Simulation summary

harmonic transition-state theory on RPBE//rev-vdW-DF2 predicts that the reaction Rh(hfac)(CO)2* → Rh(CF3C(O)CC(CF3)O)(CO)2* + H* on Rh(111) precovered with 0.6 hfac per nm² (1.57 nm² cell, hfac: hexafluoroacetylacetonate) (remark: may be too fast, as any rise to the separated fragments isn't counted) has a log10 of the forward rate constant in s⁻¹ at 200 °C of 3.1, a log10 of the forward rate constant in s⁻¹ at 300 °C of 5.0, a log10 of the forward rate constant in s⁻¹ at 400 °C of 6.3 and a log10(s$_r$) at 300 °C, with s$_r$ the reactive sticking coefficient without blocking by the layer of -15.3.